Simulation summary

## β-Si3N4(0001) with 6.0 NH2 and 6.0 NH per nm², surface N atom (bonded to 2 H and Si, and to S of the adsorbate; donating an H bond to N; level with the adsorbate-free surface's top heavy atom) beside adsorbed atomic S, coverage 0.67 per nm²
r2SCAN+rVV10 results
remark: at best metastable, as a reacted form is lower
shortest N-H bond distance: 1.02 angstrom
longest N–H bond length: 1.03 angstrom
N-Si bond distance: 1.82 angstrom
distance from surface N to the bonded S atom of the adsorbate: 1.82 angstrom
H···N hydrogen-bond length (as donor): 1.95 angstrom